First-principles data

Formula  Case  Theory  Result
free pair of neutral boron and aluminum atoms  lowest electronic state found, positive if the Al end is positive  scalar-relativistic r²SCAN  electric dipole moment at an internuclear distance of 0.7 Å 1.35 D; electric dipole moment at an internuclear distance of 0.8 Å 1.44 D; electric dipole moment at an internuclear distance of 0.9 Å 1.53 D; electric dipole moment at an internuclear distance of 1 Å 1.63 D; electric dipole moment at an internuclear distance of 1.1 Å 1.74 D; electric dipole moment at an internuclear distance of 1.2 Å 1.85 D
gaseous Co(SiH3)(CO)  name: carbonyl(silyl)cobalt  ωB97M-V without VV10//ωB97X-D3(BJ)  μ 4.13 D